Computed values

[r2SCAN on HSE06 geometries] wurtzite GaN, pair made of a calcium-for-gallium substitution and a magnesium-for-gallium substitution, charge 0, spin 1, about C1 symmetry, nucleus: Ga with 4 N at 1.93 to 1.94 Å, 1.93 Å from the atom with the most spin: ⁶⁹Ga quadrupole coupling constant = 10.9 MHz, Voronoi atomic spin population ρ = -0.008 electrons